## clean amorphous InGaZnO4 surface, surface In atom (bonded to 3 O, and to C of the adsorbate; 0.5 Å below the adsorbate-free surface's top heavy atom) beside reacted ZnMe2 (split into CH3Zn (on O) and CH3 (on In)), coverage 0.86 × 10¹⁴ cm⁻²
r2SCAN ΔSCF on r2SCAN+rVV10 geometries results
remark: its lab check passed, but had no case like this; one small patch, and a learned potential made the glass; its calibration, in a metal, may not carry over; other products may be lower
In 3d5/2 XPS binding energy referred to the vacuum level of the surface before adsorption and calibrated to a single measured peak: 450.24 eV

## near-interface arsenic vacancy at the Al2O3/In0.5Ga0.5As(001) interface with cation termination, 4.8 Å deep in In0.5Ga0.5As from its bottom cation-terminated (001) interface with Al2O3 (interface 2), site with 2 Ga and 2 In nearest neighbors
TASK results
remark: one site in one model; one charge is only metastable; includes a wider rearrangement of the stack; the same calculation in HSE06 missed its lab check
energy of the -1/-2 transition level relative to the valence-band edge of In0.5Ga0.5As: 1.29 eV

## cubic CdTe (cadmium telluride) (space group F-43m, no. 216), shear displacement of 1/6[11-2] across the (111) slip plane, glide set, ε⊥ = −3% (tension positive), work against the corresponding fixed normal stress included
LDA on r2SCAN geometries results
remark: not checked against measurements
unstable stacking fault energy γ_usf with relaxation only normal to the slip plane: 684 mJ/m²
generalized stacking fault energy (GSFE) at the end of the slip path, relaxed only normal to the fault plane: 20.0 mJ/m²

## gaseous TaMeCl, name: chloro(methyl)tantalum
r2SCAN-D4//ωB97X-D3(BJ) results
remark: not checked against measurements; a ground state's spin is unsure
ionization energy without geometry relaxation: 7.33 eV
IE_ad: 6.92 eV
vertical electron affinity: 0.84 eV
adiabatic electron affinity Eea: 0.89 eV
anion VDE: 1.09 eV

## bare (111) face of copper, reaction HfCp2Me2 → Hf(C5H5)2Me* + Me* (HfCp2Me2 = bis(cyclopentadienyl)dimethylhafnium), cell footprint 0.88 nm²
r2SCAN+rVV10 results
remark: not checked against measurements
E(adsorbed products) − E(separated reactants): -0.95 eV

## gaseous Se(CF3)Cl, name: chloro(trifluoromethyl)selenium
ωB97X-D3(BJ) results
Se–C distance: 1.959 Å
Se–Cl distance: 2.140 Å
C-Se-Cl bond angle: 96 degrees

## the reaction Mo(cyclo[CCHCHCHCH])* → Mo* + cyclo[CCHCHCHCH]* on Si-terminated Mo3Si(110)
RPBE//rev-vdW-DF2 results
remark: a much lower path may exist
activation energy from the adsorbed reactant: 2.42 eV

## Al(CH2CHCH2)(N(CH3)2)(a) → Al(CH2CHCH2)(a) + N(CH3)2(a) on mixed Al/Ni-terminated NiAl (110)
rev-vdW-DF2 results
remark: this method puts whole depositions too far uphill
reaction energy relative to isolated adsorbed species, without coadsorbate interactions: 0.81 eV

## bare (0001) face of ruthenium, reaction [C4H9N]H* + Hf(NMe2)4 → [C4H9N]Hf(NMe2)3* + HNMe2 (Hf(NMe2)4 = tetrakis(dimethylamido)hafnium) at a full inhibitor layer of butylamine (bound by BuNH2 → C4H10N* + ½ H2; 2.5 per nm²), cell footprint 1.57 nm²
r2SCAN+rVV10 results
remark: not checked against measurements; an unconfirmed saddle
transition-state energy relative to the separated reactants: 0.10 eV
activation barrier from the adsorbed state: 1.10 eV

## amorphous SiO2 with 4.1 OH per nm², reaction Ru(tmm)(CO)3 → Ru(tmm)(CO)2* + CO (Ru(tmm)(CO)3 = tricarbonyl(trimethylenemethane)ruthenium) at a full inhibitor layer of 2,2,6,6-tetramethyl-3,5-heptanedione (enol) (bound by Hthd + OH* → C11H19O2* + H2O; 1.4 per nm²), less one molecule per cell,, 1.45 nm² cell
ωB97M-V//r2SCAN+rVV10 results
remark: not checked against measurements; from a constrained structure, not a true saddle; one patch of a glass that a learned potential made; the constraint may raise the top; the slab has a lower form
transition-state energy relative to the separated reactants: 1.37 eV
activation barrier from the adsorbed state: 2.25 eV
inhibitor-induced shift in transition-state energy (inhibited minus uninhibited surface, each at its best site): 0.53 eV

## dissociation of Mo(HI)N* into MoN* and HI* on Mo/N-terminated β-Mo2N(001)
RPBE//rev-vdW-DF2 results
activation energy from the adsorbed reactant: 0.46 eV

## amorphous In-Ga oxide (In:Ga = 3:1), O atom (bonded to 4 In; 2.89 Å from the defect) at an O vacancy holding two H (charge 0; as two H on metals; the missing O was bonded to 2 In and 2 Ga; nearest metals Ga at 2.1 Å, In at 2.1 Å, Ga at 2.2 Å, In at 2.5 Å and Ga at 3.3 Å)
LAK on r2SCAN geometries results
remark: such values missed their lab check; a learned potential made the glass
electric quadrupole coupling constant C_Q of the O-17 nucleus: 1.80 MHz

## In-Ga-Zn oxide (amorphous, 3:1:1 metal atomic ratio), In atom (with a share of the trapped electrons; neighbours O at 2.12, 2.17, 2.19, 2.36 and 2.41 Å; nearest metal In at 3.04 Å; 3.37 Å from the defect) at interstitial H (charge -1; as a hydroxyl; nearest metals In at 2.5 Å, In at 2.6 Å, In at 2.7 Å, Zn at 2.8 Å and In at 2.8 Å)
HSE06 on r2SCAN geometries results
remark: such values missed their lab check, which had only other elements; a learned potential made the glass; metals trap two of the electrons, and in HSE06 such forms are almost never as stable as charge +1; includes a lasting rearrangement of the glass
quadrupole coupling constant C_Q of ¹¹⁵In: -228 MHz
asymmetry ηQ of the quadrupole coupling tensor: 0.27

## otherwise H-passivated Si(001)-(2×1) surface, band of the wag of GeH2 bonded to two Si (mixed with the twist of GeH2 bonded to two Si; one mode per cell) at the reacting site before the step Cl* + H* → HCl(g) (with one atom from each of two neighbouring top atoms that aren't dimerised (SiH-Cl and GeH-H); each site atom also has an outer H), cell covering 2.4 square nanometres
DFT-PBEsol results
harmonic vibrational frequency: 562 cm⁻¹

## alpha-alumina, carbon–nitrogen defect pair (C_Al–N_O), charge -1, spin 1/2, about C1 symmetry, nucleus: O with 1 C at 1.44 Å and 3 Al at 1.95 to 2.12 Å, 1.44 Å from the atom with the most spin
DD-PBE0 on HSE06 geometries results
remark: this charge is never the stable one
isotropic hyperfine interaction with the oxygen-17 nucleus: -15.5 MHz
A_dip(¹⁷O) (A∥ = A_iso + 2A_dip): -10.4 MHz
oxygen-17 quadrupole coupling constant (QCC): -8.66 MHz
net unpaired spin inside the atomic Voronoi polyhedron: 0.051 electrons

## In-Ga-Zn oxide (amorphous, 2:2:1 metal atomic ratio), Zn atom (bonded to 4 O and 1 H; to 4 O without the defect; 1.81 Å from the defect) at interstitial H (charge -1; as H on metal; nearest metals Ga at 1.7 Å, Zn at 1.8 Å, Zn at 2.7 Å, Ga at 3.0 Å and Ga at 3.1 Å)
DFT-r2SCAN results
remark: not checked against measurements; a learned potential made the glass; usually not the lowest form at this charge; without the cell's charged background, about 0.2 eV higher per unit of positive charge; with the core hole its sign may differ
initial-state contribution to the Zn 1s binding energy shift from the average over Zn atoms in the defect-free film: -0.15 eV
initial-state ΔBE(Zn 1s) vs. the same atom without the defect: 0.10 eV